First-principles data

Q: What does DFT (PBE) give for antifluorite Be2C (uniaxially strained by -1.5% along [111])?
A: The directionally averaged hole effective mass (harmonic mean) is 0.298 m_0.

Task: estimate the DFT (PBEsol) result for Na2GeO3 (space group No. 36) (P = 20 GPa).
Answer: directionally averaged hole effective mass (harmonic mean) 1.114 m_0

Task: estimate the DFT (PBE) result for ordered Sc0.75Al0.25N (space group No. 65).
Answer: calculated energy band gap 0.32 eV

Task: estimate the DFT-LDA result for InGa2N3 (space group P63mc).
Answer: formation energy -0.54 eV per atom

Q: What does DFT (PBE) give for Ta3MoO8 (space group No. 71) (P = 20 GPa)?
A: The density of states N(E) averaged over approximately EF ± 0.4 eV is 0.345 states/eV per atom, the spin polarization P close to the Fermi level is -5.02 % and the highest spin magnetic moment among all atomic sites is 1.097 μ_B.

Task: estimate the DFT (PBE) result for Heusler MnRh2Ge (space group No. 225) (remark: without LO-TO splitting).
Answer: ω_max(Γ) 235 cm⁻¹

Task: estimate the DFT (PBE) result for NiWNb2Mo4 (space group P4/mmm) (+1.5% biaxial strain in the (001) plane).
Answer: cell volume per atom 16.1 Å³/atom

Q: What does PBE0@PBE give for ordered In0.25Al0.75N (space group No. 156) (P = 10 GPa)?
A: The calculated minimum direct band gap is 3.409 eV.